DFT results

- amorphous indium zinc oxide with an atomic In:Zn ratio of 5:1, In atom (bonded to 4 O and 1 H; to 4 O without the defect; 2.01 Å from the defect) at interstitial H (charge -1; as H on metal; nearest metals Zn at 1.8 Å, In at 2.0 Å, In at 3.3 Å, In at 3.3 Å and In at 3.4 Å): LAK on r²SCAN geometries (remark: such values missed their lab check, which had only other elements; a learned potential made the glass; usually not the lowest form at this charge) ¹¹⁵In NQCC (C_Q) -208 MHz
- amorphous form of In2O3, In atom (bonded to 6 O; 3.68 Å from the defect) at interstitial H (charge +1; as a hydroxyl; nearest metals In at 2.4 Å, In at 2.7 Å, In at 2.7 Å, In at 2.8 Å and In at 2.8 Å): HSE06 on r²SCAN geometries (remark: such values missed their lab check, which had only other elements; a learned potential made the glass) ¹¹⁵In NQCC (C_Q) 160 MHz
- amorphous indium gallium oxide with an atomic In:Ga ratio of 1:1, In atom (bonded to 6 O at 2.05 to 2.44 Å), no defects, quench #6: r²SCAN with semicore states (remark: such values missed their lab check, which had only other elements; a learned potential made the glass) ¹¹⁵In NQCC (C_Q) 358 MHz
- amorphous indium gallium oxide with an atomic In:Ga ratio of 2:1, In atom (bonded to 5 O; 3.64 Å from the defect) at interstitial H (charge -1; as H on metal; nearest metals Ga at 1.7 Å, In at 1.9 Å, Ga at 3.0 Å, In at 3.2 Å and In at 3.4 Å): LAK on r²SCAN geometries (remark: such values missed their lab check, which had only other elements; a learned potential made the glass; the structure isn't a minimum in HSE06; usually not the lowest form at this charge) ¹¹⁵In NQCC (C_Q) 244 MHz